When PtNi3 (No. 65) is calculated with r2SCAN, the calculated density is 13 g cm⁻³.
We ran r2SCAN on Pt5Co (No. 65) and found that its calculated density is 19.4 g cm⁻³.
When La2Rh3GaGe4 (P-4m2) is calculated with r2SCAN, the calculated density is 8.27 g cm⁻³.
When Sn4CuPd3Y2 (No. 115) is calculated with r2SCAN, the calculated density is 8.07 g cm⁻³.
We ran r2SCAN on Sr2ZnRuO6 (C2/m) and found that its calculated density is 5.94 g cm⁻³.
When TbCo6Ge6 (P6/mmm) is calculated with r2SCAN, the calculated density is 9.07 g cm⁻³.
When Bi2Sn6Pd (No. 189) is calculated with r²SCAN+rVV10 (remark: elastically unstable), the calculated density is 8.43 g cm⁻³.
When Ta2Fe2O7 (No. 12) is calculated with r²SCAN+U, the calculated density is 6.34 g cm⁻³.
When GaAu5Ba2 (No. 107) is calculated with r2SCAN, the calculated density is 10.2 g cm⁻³.
We ran r²SCAN+rVV10 on C10H18CaCl2F2N2O4 (No. 4) and found that its calculated density is 1.51 g cm⁻³.
When CrCoCuO4 (No. 91) is calculated with r²SCAN+U, the calculated density is 5.86 g cm⁻³.
We ran r2SCAN on VCaCsO4 (No. 11) (remark: elastically unstable) and found that its calculated density is 3.65 g cm⁻³.
We ran r²SCAN+rVV10 on BiTl3Cl6 (No. 84) and found that its calculated density is 5.92 g cm⁻³.
We ran r²SCAN+rVV10 on C10H8O5 (No. 2) and found that its calculated density is 1.55 g cm⁻³.
When Co3Ge (No. 194) is calculated with r2SCAN, the calculated density is 9.18 g cm⁻³.
When Ag3PSe4 (No. 121) is calculated with r²SCAN+rVV10, the calculated density is 5.64 g cm⁻³.
We ran r2SCAN on InCo2Pr (No. 51) and found that its calculated density is 7.88 g cm⁻³.
We ran r2SCAN on Ru4Sr4O11 (No. 1) and found that its calculated density is 6.37 g cm⁻³.
We ran r2SCAN on Mo4Nd2LiRbO16 (No. 15) and found that its calculated density is 5.00 g cm⁻³.
When Mg3Ge2 (No. 96) is calculated with r2SCAN (remark: elastically unstable), the calculated density is 3.69 g cm⁻³.
When Cu3Er2CsS5 (No. 63) is calculated with r2SCAN, the calculated density is 5.95 g cm⁻³.
We ran r2SCAN on Ba5Si8O21 (No. 15) and found that its calculated density is 3.88 g cm⁻³. When Ba5Si8O21 (C2/c) is measured, the density is 3.93 g/cm³ (Eu-doped).
We ran r²SCAN+rVV10 on Ca4Ru (Ibam) and found that its calculated density is 2.59 g cm⁻³.
We ran r2SCAN on ZrO6S (No. 62) and found that its calculated density is 3.28 g cm⁻³.